When HfSnPtS₆ (space group P3m1) is calculated with GW (G₀W₀@r2SCAN), the theoretical direct band gap is 2.393 eV.

We ran HSE06 on RbCN (space group R3m) (on the lattice of KCN) and found that its mean nearest-neighbour (NN) spacing is 1.734 Å and its mean Rb-site bond distance (CN = 8) is 3.132 Å.